Simulation summary

| Crystal | Symmetry | System | Functional | Remark | Formation enthalpy [eV] |
|---|---|---|---|---|---|
| rhombohedral SnInAu$_{2}$Sb$_{2}$ | No. 160 | neutral Va$_\text{Sb}$ defect (10-fold site), pure-element reservoirs, 24-atom supercell | PBE | - | 0.2 |
| cuprite-type silver oxide | - | neutral H$_\text{i}$ defect, 24-atom simulation cell, O-rich chemical potentials | MACE-MPA-0 (machine-learned potential) | - | -0.3 |
| tetragonal Sn$_{2}$GeSiO$_{8}$ | No. 82 | neutral Si$_\text{Sn}$ defect (8-fold site), pure-element reservoirs, 24-atom supercell | BLYP | doubtful: it includes the strain energy of another functional's geometry | -1.0 |
| rhombohedral ordered Sc$_{0.5}$Al$_{0.5}$N | No. 166 | neutral Al$_\text{Sc}$ defect, biaxial ε$_{∥}$ = +2% in (0001) ({111} in cubic indices), 32 atoms/cell, μ$_{i}$ from the pure elements | r²SCAN | doubtful: it includes the strain energy of another functional's geometry | 1.7 |
| In2GaAl2N5 | R3m | neutral Al-on-In antisite (site 1 of 2), 30-atom cell, from the pure elements | PBEsol | - | -3.3 |
| Hf3SSe2Te3 | - | neutral Te vacancy (site 2 of 3) in a sheet, 27-atom cell, from the pure elements | MACE-MPA-0 (machine-learned potential) | - | 1.9 |
| fcc silver | - | neutral C$_\text{i}$ defect, pure-element reservoirs, 27-atom supercell | r²SCAN | doubtful | 4.2 |
| hafnium diselenide | - | neutral Va$_\text{Hf}$ defect in a sheet, 36-atom simulation cell, Hf-rich chemical potentials | r²SCAN | doubtful: it includes the strain energy of another functional's geometry | 8.0 |
| monoclinic Pb$_{4}$SnS$_{3}$Te$_{2}$ | No. 8 | neutral Va$_\text{Pb}$ defect (site 1 of 4), pure-element reservoirs, 30-atom supercell | r²SCAN | doubtful: it includes the strain energy of another functional's geometry | 1.6 |
| monoclinic ordered In$_{0.4}$Al$_{0.6}$As | No. 5 | neutral In$_\text{As}$ defect (site 3 of 3), pure-element reservoirs, 40-atom supercell | PBE | - | 3.2 |
| NbO2 | I41/a | neutral O vacancy (site 1 of 2), 24-atom cell, Nb-rich | PBEsol | - | 1.9 |
| monoclinic Zr$_{6}$CN$_{5}$ | No. 10 | neutral Va$_\text{Zr}$ defect (site 3 of 4), pure-element reservoirs, 24-atom supercell | r²SCAN | doubtful: it includes the strain energy of another functional's geometry | 4.0 |